We ran r2SCAN+SOC on a neutral Ba interstitial (Ba_i) in Ba3Pt7Pd2 intermetallic (C2/m) (pure-element reservoirs, 36-atom supercell) (remark: doubtful: it includes the strain energy of another functional's geometry) and found that its defect formation enthalpy ΔHf is 3.59 eV. We ran HSE06 on the (1 1 0) surface plane of VRh intermetallic (P4/mmm) (3.8 Å slab) and found that its E_vac − EF is 4.57 eV. When sulvanite-type copper vanadium selenide is calculated with LDA, the computed widest DOS gap near the Fermi level EF is 0.792 eV and the computed E_gap (HOMO-LUMO) is 0.792 eV. When FeIrO4 (I41md) is calculated with r2SCAN+rVV10, the N(E) within ~0.4 eV of EF is 0.410 states/eV per atom, the spin polarisation of the electronic states near the Fermi level is 27.45 % and the largest atomic spin magnetic moment is 3.836 μ_B. We ran r2SCAN on Ta2MoGa2 intermetallic (P4/mbm) and found that its N(E) within ~0.4 eV of EF is 0.340 states/eV per atom. We ran LDA on magnesium dicarbide(1 1 0) surface (P4_2/mnm) (5.5 Å slab) and found that its valence band maximum below the vacuum level is 6.55 eV. When the (010) surface of LiTlZnSe2 (C2/m) (8.3 Å film) is calculated with HSE12+SOC, the computed Eg^dir is 2.804 eV. We ran MACE-MPA-0 (machine-learned potential) on Cr4AlTe8 (chromium aluminum telluride) (F-43m) and found that its modulus of rigidity (Hill average) is 16.82 GPa, its Young's modulus E in the Hill approximation is 43.47 GPa, its single-crystal elastic constant C11 is 52.03 GPa, its single-crystal elastic constant C12 is 26.37 GPa, its single-crystal elastic constant C44 is 20.16 GPa and its ν_VRH is 0.292. When a film, in (10-10) orientation, of MgLaCu2 intermetallic (approximately 8 Å thick, with Ag on the outermost Cu sites) is calculated with HSE03, the N(E) within ~0.2 eV of EF is 0.615 states/eV per atom. We ran PBEsol on the (1 1 1) surface plane of Ba2OsH6 (barium osmium hydride) (Fm-3m) (9.2 Å slab) and found that its E_vac − E_CBM is 0.98 eV. When Hf2TiMoSi2 (hafnium titanium molybdenum silicide) (P2_1/m) is calculated with r2SCAN+SOC (remark: doubtful: it includes the strain energy of another functional's geometry), the ΔHf is -0.76 eV atom⁻¹. We ran PBEsol on Mg2Au2Ag3 (C2/m) and found that its ΔHf is -0.31 eV atom⁻¹. We ran OFR2 on Ca2RuRh3Si4 (P-4m2) and found that its N(E) within ~0.4 eV of EF is 0.386 states/eV per atom. When Bi substituting for Cu (BiCu) in Cu3Au-type PdCu3 (1 out of 24) is calculated with PBEsol, the N(E) within ~0.4 eV of EF is 0.304 states/eV per atom. We ran HSE06 on Au substituting for Pb (AuPb) in pyrite-type plumbic oxide (1 out of 8) and found that its computed E_gap (HOMO-LUMO) is 0.000 eV. When Ba3YNb2O9 (barium yttrium niobium oxide) (P-3m1) is calculated with SOGGA, the N(E) within ~0.4 eV of EF is 0.222 states/eV per atom.